Computed values

Rb$_{2}$SeBr$_{4}$ (space group I4/mmm), (110) biaxial strain, ε$_{∥}$ = +2%, ε$_{⊥}$ = 0 by GGA-PBEsol -> strain energy 2.041 meV per atom, mean in-plane stress (negative in compression) 0.417 GPa
In$_{3}$Ga$_{2}$P$_{4}$Sb (space group R3m), (0001) biaxial strain, ε$_{∥}$ = +1.6%, ε$_{⊥}$ = 0 by GGA-PBEsol -> strain energy 5.737 meV per atom, mean in-plane stress (negative in compression) 2.224 GPa
SnGeBi$_{2}$Te$_{5}$ (space group R3m), under uniaxial strain of +2.4% in the [1$\bar{1}$00] direction, other dimensions fixed by rVV10 -> strain energy 3.477 meV per atom, uniaxial stress (tension positive) 1.311 GPa
AgCuZnGeTe$_{4}$ (space group I$\bar{4}$), (001) biaxial strain, ε$_{∥}$ = +1.5%, ε$_{⊥}$ = 0 by MACE-MPA-0 (machine-learned potential) -> strain energy 3.467 meV per atom, mean in-plane stress (negative in compression) 1.196 GPa
Fr$_{3}$CsPt$_{2}$H$_{4}$ (space group Amm2), -1.5% (100) biaxial strain by r²SCAN -> strain energy 1.607 meV per atom, mean in-plane stress (negative in compression) -0.640 GPa
MgZnSSe (space group R3m), -2.4% (10$\bar{1}$0) biaxial strain by GGA-PBEsol -> strain energy 8.453 meV per atom, mean in-plane stress (negative in compression) -2.340 GPa
t-ZrO$_{2}$, -1% [001] uniaxial strain by PET-MAD-S 1.6+D3(BJ) (machine-learned potential) -> strain energy 1.032 meV per atom, uniaxial stress (tension positive) -3.016 GPa
Ga2NAs (space group P-4m2), +4.5% shear strain between [110] and [001] by optPBE-vdW -> strain energy 6.779 meV per atom, shear stress τ 2.784 GPa
BeZn$_{4}$Se$_{3}$Te$_{2}$ (space group Imm2), -1% [010] uniaxial strain by GGA-PBEsol -> strain energy 0.598 meV per atom, uniaxial stress (tension positive) -0.824 GPa
Ta$_{2}$NbRu (space group P4/mmm), -0.75% (100) biaxial strain by PET-OMAD-S (machine-learned potential) -> strain energy 1.660 meV per atom, mean in-plane stress (negative in compression) -2.271 GPa
orthorhombic BeSiN$_{2}$, (001) biaxial strain, ε$_{∥}$ = +1.6%, ε$_{⊥}$ = 0 by PET-OMat-S (machine-learned potential) -> strain energy 8.002 meV per atom, mean in-plane stress (negative in compression) 9.082 GPa
LaY2LuO6 (space group P3m1), -0.5% biaxial strain in the (0001) plane by vdW-DF2 (remark: doubtful: the cell isn't fully relaxed) -> strain energy 0.649 meV per atom, mean in-plane stress (negative in compression) -1.208 GPa
BC8 Si, strained +1.8% in shear between [001] and [110] by MS-B86bl -> strain energy 1.265 meV per atom, shear stress τ 1.261 GPa
zinc-blende CdTe (space group F$\bar{4}$3m), strained +2.25% in shear between [001] and [110] by PBEsol+D3(BJ) -> strain energy 1.044 meV per atom, shear stress τ 0.446 GPa
MgZnSeTe (space group R3m), +1.6% biaxial strain in the (0001) plane, other dimensions held by r²SCAN -> strain energy 4.989 meV per atom, mean in-plane stress (negative in compression) 1.814 GPa
GaAl3Sb3As (space group Pmm2), -0.75% biaxial strain in the (100) plane by GGA-PBEsol -> strain energy 1.141 meV per atom, mean in-plane stress (negative in compression) -0.893 GPa
AlBPSb (space group P3m1), (0001) biaxial strain, ε$_{∥}$ = +2%, ε$_{⊥}$ = 0 by r2SCAN+D3(BJ) -> strain energy 10.58 meV per atom, mean in-plane stress (negative in compression) 4.416 GPa
ordered Mg$_{0.4}$Zn$_{0.6}$O (space group I4/mmm), +2% (001) biaxial strain by GGA-PBEsol -> strain energy 5.742 meV per atom, mean in-plane stress (negative in compression) 4.780 GPa
Sc2InAlN4 (space group C2/m), -0.8% uniaxial strain along [100] by r²SCAN -> strain energy 0.919 meV per atom, uniaxial stress (tension positive) -3.076 GPa
Mg$_{2}$V$_{2}$O$_{7}$ (space group C2/m), -1.5% (100) biaxial strain by r2SCAN+D3(BJ) -> strain energy 2.970 meV per atom, mean in-plane stress (negative in compression) -2.637 GPa
Ba$_{3}$SrNb$_{2}$O$_{9}$ (space group P$\bar{3}$m1), -4.5% (10$\bar{1}$0) biaxial strain by r²SCAN -> strain energy 36.78 meV per atom, mean in-plane stress (negative in compression) -8.691 GPa
1T-HfS$_{2}$, strained +3% in shear between [1$\bar{1}$00] and [11$\bar{2}$0] by PET-OMAD-S+D3(BJ) (machine-learned potential) -> strain energy 3.250 meV per atom, shear stress τ 1.726 GPa
LaLuCu$_{2}$O$_{2}$Se$_{2}$ (space group P4mm), (100) biaxial strain, ε$_{∥}$ = +2%, ε$_{⊥}$ = 0 by GGA-PBEsol -> strain energy 8.040 meV per atom, mean in-plane stress (negative in compression) 3.757 GPa
Ti3InN (space group Pm-3m), +2% biaxial strain in the (001) plane by rVV10 -> strain energy 2.049 meV per atom, mean in-plane stress (negative in compression) 2.174 GPa
B$_{2}$NP (space group Pmc2$_{1}$), (100) biaxial strain, ε$_{∥}$ = -3.6%, ε$_{⊥}$ = 0 by GFN1-xTB (tight binding) -> strain energy 50.79 meV per atom, mean in-plane stress (negative in compression) -27.80 GPa
TiTaCo$_{2}$Si$_{2}$ (space group Amm2), -3.6% (010) biaxial strain by PET-OMat-S (machine-learned potential) -> strain energy 7.357 meV per atom, mean in-plane stress (negative in compression) -2.321 GPa
SnWMoS6 (space group Cm), +1% uniaxial strain along [010] by r2SCAN+D3(BJ) -> strain energy 1.165 meV per atom, uniaxial stress (tension positive) 1.886 GPa
orthorhombic ZnSiN$_{2}$ (space group Pna2$_{1}$), -1% (001) biaxial strain by r2SCAN+D3(BJ) -> strain energy 3.170 meV per atom, mean in-plane stress (negative in compression) -5.071 GPa
ordered Ga$_{0.5}$Al$_{0.5}$N (space group Cm), under uniaxial strain of +2.25% in the [100] direction, other dimensions fixed by r²SCAN -> strain energy 6.218 meV per atom, uniaxial stress (tension positive) 8.027 GPa
La$_{3}$RuZn$_{2}$ (space group P4/mmm), (001) biaxial strain, ε$_{∥}$ = -2.4%, ε$_{⊥}$ = 0 by MACE-MPA-0 (machine-learned potential) -> strain energy 9.667 meV per atom, mean in-plane stress (negative in compression) -2.736 GPa
SrTa$_{2}$S$_{5}$O (space group Cm), -1% [001] uniaxial strain by r²SCAN -> strain energy 0.275 meV per atom, uniaxial stress (tension positive) -0.373 GPa
ZnMoO$_{4}$ (space group P2$_{1}$/c), -1.5% (001) biaxial strain by PET-OMAD-S (machine-learned potential) -> strain energy 0.594 meV per atom, mean in-plane stress (negative in compression) -0.244 GPa